Calculations on Ba3SiS5 [I4/mcm] with r²SCAN+D3(BJ) yield a direction-averaged hole mass m_h (harmonic mean) of 0.671 m0.

Calculations on Cd4SSe2Te [P-4m2] with PBEsol+U+SOC (remark: without LO-TO splitting) yield an ω_max(Γ) of 248 cm⁻¹.

Calculations on TaV3Pt4 [I4/mmm] with DFT-r2SCAN yield a ΔE_f of -0.63 eV per atom.

With DFT-HSE06, we obtain for BaSnN2 [P4/nmm] (remark: without LO-TO splitting) an ω_max(Γ) of 654 cm⁻¹.

Calculations on BaLaCuSe3 [Cmcm] with DFT-HSE06 yield a calculated band gap E_g of 2.02 eV.

With SCAN+rVV10, we obtain for Li2InGaS4 [I-4] a ΔE_f of -1.19 eV per atom.

Calculations on RbKBr2F2 [Cmcm] (under biaxial strain of +3% in the (100) plane, other dimensions fixed) with DFT-r2SCAN yield a static dielectric constant κ of 11.6.

With DFT-HSE06, we obtain for Ba2LaNbO6 [C2/m] a calculated minimum direct band gap of 4.674 eV.

With N12-SX, we obtain for Sr3SnO4 [Amm2] a mean atomic volume of 17.2 A^3/atom.

Calculations on InAl3SbAs3 [P3m1] (+3% biaxial strain in the (10-10) plane) with DFT-HSE06 (remark: without LO-TO splitting) yield an ω_max(Γ) of 355 cm⁻¹.

Calculations on SrTi2Pt2 [I4/mmm] (lattice fixed to that of SrZr2Pt2) with DFT-r2SCAN yield a ρλ figure of merit for c-axis transport of 25.01 10⁻¹⁶ Ω m².

Calculations on Ca2GeI6 [R-3m] with PET-OMAD-S+D3(BJ) (machine-learned potential) yield a compression modulus of 19 GPa.

Calculations on antiperovskite Er3InC [Pm-3m] with DFT-PBEsol (remark: not the ground state) yield a ΔE_f of -0.45 eV per atom.

With HSE06+D3(BJ), we obtain for SnSTe [P3m1] a near-Fermi-level density of states (DOS, window half-width ≈ 0.2 eV) of 0.135 states/eV per atom.

Calculations on CuCl3 [C2/m] with rVV10 (remark: not the ground state) yield a softest optical mode frequency at q = 0 (negative if unstable) of 91.84 cm⁻¹.

With DFT-r2SCAN, we obtain for Mg5SeS2Te2 [Imm2] a CBM effective mass of 0.25 m0.